Ti2Nb3C (P-1) by r²SCAN => mass per unit volume 6.88 g/cm³, ΔE vs. competing phases 39 meV atom⁻¹, cohesive energy 6.38 eV atom⁻¹, D(EF) 0.95 per eV per atom